DFT results

We ran non-spin-polarized r2SCAN+rVV10//rev-vdW-DF2 in VASP on the reaction Ti(CH3)2(Cp)* → Ti(CH3)(Cp)* + CH3* on C54-TiSi2(131) (remark: the same calculation in rev-vdW-DF2 missed its lab check; these minima needn't be the lowest) and found that its forward barrier from the local minimum just before the transition state is 0.038 eV and its reverse barrier from the local minimum just after the transition state is 0.176 eV.
When Sc diffusion along the (10-12)[1-210] symmetric tilt grain boundary in hcp Ru is calculated with r2SCAN (remark: this method missed its lab check), the migration barrier of the pair of substitutional Sc and a vacancy on Ru sites (along [1-210]) is 2.46 eV and the migration barrier of the pair of substitutional Sc and a vacancy on Ru sites (along [10-1-1]) is 3.28 eV.
We ran rev-vdW-DF2 on a parallel bilayer of MoGe2N4 in AbBcBbA BcCaCcB stacking (sites lettered from the bottom, anions in capitals) (remark: not checked against measurements) and found that its valence band maximum relative to the vacuum above is -5.600 eV and its conduction band minimum relative to the vacuum above is -4.748 eV.
We ran DD-PBE0 on HSE06 geometries on Mo on In's site in bixbyite In2O3 [Ia-3] (charge +1, spin 1, on the In site with 6 O at a mean 2.19 Å, about C2 symmetry, nucleus: In with 6 O at 2.17 to 2.27 Å, 3.38 Å from the atom with the most spin, mean of 2 alike) and found that its quadrupole coupling eQVzz/h of ¹¹⁵In is 177 MHz and its net spin on the atom (in its Voronoi cell) is 0.009 electrons.
When a freestanding (010)-oriented antipolar Pbca Hf0.5Zr0.5O2 thin film with a thickness of 6 cation layers (indexed on a 10.0 × 5.2 × 5.1 Å cell, Hf and Zr in alternate planes, with 2 HF taken up on each face per 51 Å² cell) is calculated with one-shot HSE06 on r2SCAN+rVV10 orbitals and geometries (remark: not checked against measurements; the bare film is only metastable; sensitive to the arrangement of H), the change in ionisation energy from the bare film (from the bulk band edge, mean of both faces) is -0.86 eV.
When the band of the C-O stretch of O bonded to C and two Mo (the lower in wavenumber of 2 such; one mode per cell) at the reacting site after the step W(CO)6 → W(CO)5* + CO* on uncovered (110) face of molybdenum (1.1 nm² cell) is calculated with PBEsol (remark: the product may have lower forms), the mean length of the stretching bonds is 1.358 Å.
We ran r2SCAN with half a core hole on an O atom (neighbours In at 2.04 Å (which has 5 O), In at 2.16 Å (5 O), In at 2.17 Å (5 O)) in amorphous indium zinc oxide with an atomic In:Zn ratio of 2:1 (defect-free, quenched sample 7, 1 eV broadening, energy scale calibrated to ZnO's measured peak) (remark: not checked against measurements; a learned potential made the glass) and found that its peak cross-section of the O K-edge absorption (1st of 3 peaks) is 1.17 Mb, its peak cross-section of the O K-edge absorption (2nd of 3 peaks) is 1.03 Mb and its peak cross-section of the O K-edge absorption (3rd of 3 peaks) is 0.42 Mb.
When the P_Ru defect at the Σ9 (221)[1-10] symmetric tilt GB in CsCl-type RuAl (1.25 solute atoms per nm²) is calculated with r2SCAN (remark: not checked against measurements), the segregation energy from the same sort of site in bulk RuAl (negative if bound) (most stable site) is -1.88 eV.
We ran r2SCAN+rVV10 on a (0001) slab in vacuum with 7 cation layers cleaved from bulk wurtzite ZnO (space group P6_3mc) (2×2 cell, with 2 × (OH⁻ added on the positive face and H⁺ added on the negative face), doped with 2 N for O and 1 O vacancy per 36 Å² cell, dopants in the outermost cation layer at the polarization's negative face) (remark: not checked against measurements) and found that its mean change on doping in the bond vectors of cation layer 1 (counted from the polarization's positive face) is 0.00 Å, its mean change on doping in the bond vectors of cation layer 2 (counted from the polarization's positive face) is 0.00 Å, its mean change on doping in the bond vectors of cation layer 3 (counted from the polarization's positive face) is 0.00 Å, its mean change on doping in the bond vectors of cation layer 4 (counted from the polarization's positive face) is 0.01 Å, its mean change on doping in the bond vectors of cation layer 5 (counted from the polarization's positive face) is 0.01 Å and its mean change on doping in the bond vectors of cation layer 6 (counted from the polarization's positive face) is 0.03 Å.
When Si at the coincidence interface of Ir(111) with N-terminated WC-type TaN(0001) (one solute atom per 1.02 nm², matched at 16:13 surface cells, rotated by 13.9°, TaN strained by 2.7% and 2.7%) is calculated with r2SCAN (remark: this method missed its lab check; an idealized interface, with no sites tried inside the TaN; the fracture surfaces are metastable), the Rice-Wang change in the work of separation per solute atom (negative if embrittling) (solute on the Ir fracture surface) is 0.12 eV and the change in the work of separation per area (solute on the Ir fracture surface) is 0.02 J/m².
We ran r2SCAN+rVV10//rev-vdW-DF2 on SiH3/CoSi2(111) (Si-terminated) with 3.4 EtCp/nm² preadsorbed (1.49 nm² cell) (remark: the same calculation in rev-vdW-DF2 missed its lab check on clean surfaces; the surface itself rearranges; the layer has a lower arrangement that the search missed; the clean surface's cell may differ in width) and found that its change in adsorption energy from the clean surface (positive if weaker) is 0.57 eV.
When the complex formed by C on the Si site and a vacancy on the O sublattice (C_Si–V_O) in alpha-quartz SiO2 [P3_221] (net spin 0 μB at charge +2 and 1 μB at charge +1, in a metastable form at charge +1) is calculated with DD-r2SCAN (remark: one charge is never the lowest (negative U); an unsure charge correction; such values missed their lab check), the vertical emission energy if radiative (electron capture at charge +2) is 2.36 eV, the vertical photoionization energy (electron release from charge +1) is 7.44 eV, the vertical emission energy if radiative (hole capture at charge +1) is 3.14 eV and the vertical photoionization energy (hole release from charge +2) is 8.22 eV.
When the aqueous cleavage of the Ti-O bond of Ti(OH)F2-OTi(OH)3 (a cluster model of TiO2) by H3PO4 (3 further explicit waters, etchant at 1 mol/L, a second alternative to the lowest path found, a path on which the metal first binds the new group) is calculated with ωB97M-V/SMD//B3LYP-D4 (remark: this method missed its lab check; the metal has fewer neighbors than in many solids, so may react far more easily than its film; the metal may hold too few waters; ωB97M-V's barriers on metals are below measured ones; forms with a further bridge, which can be much lower, were left out), the Gibbs energy barrier at 25 °C (largest rise from the reactants or any minimum reached first) is 66.7 kJ/mol.
We ran r2SCAN on W on Hf's site near the interface of monoclinic HfO2(001) on amorphous SiO2 (1.1 Å into the monoclinic HfO2 from interface 2, at a site bonded to 7 O) (remark: one site in one model; one charge is only metastable; includes a wider rearrangement of the stack; the same calculation in HSE06 missed its lab check) and found that its transition level above valence band of monoclinic HfO2 (-2/-3) is 4.99 eV.
When the complex formed by a substitutional As dopant and a C interstitial (As_C–C_i) in cubic diamond (C) (charge +2, spin 1/2, about Cs symmetry, nucleus: C with 3 C at 1.31 to 1.40 Å, part of the defect, 1.31 Å from the atom with the most spin) is calculated with r2SCAN on HSE06 geometries (remark: in a test radical the isotropic part was over 25% off the all-electron value), the isotropic ¹³C hyperfine coupling a is -25.5 MHz and the axial ¹³C hyperfine coupling b (A∥ = a + 2b) is -3.92 MHz.
We ran harmonic transition-state theory on optB88-vdW//rev-vdW-DF2 on the reaction CH3CH* → CH3C* + H* on Al-terminated Ni2Al3(10-11) (remark: the same calculation in rev-vdW-DF2 missed its lab check on barriers) and found that its log10 of the forward rate constant in s⁻¹ (200 °C) is -0.2, its log10 of the forward rate constant in s⁻¹ (300 °C) is 2.2, its log10 of the forward rate constant in s⁻¹ (400 °C) is 3.9 and its log10 of the backward rate constant in s⁻¹ (300 °C, per site at unit coverages) is -3.3.